1. α-cristobalite SiO2(101) with a single-silanol density of 4.9 nm⁻², band of the symmetric C-H stretch of CH3 bonded to Al (2 modes per cell) at the reacting site after the step Hf-O-H* + AlMe3 → Hf-O-AlMe2* + CH4 (earlier: HfCl4 binds at O-H and loses Cl as HCl, then H2O replaces the grafted group's Cl with OH, releasing HCl (three times)), lateral cell size 1.6 nm²: PBEsol (remark: such values missed their lab check in r2SCAN+rVV10; the product may have lower forms) intensity-weighted centroid of the harmonic frequencies 2929 cm-1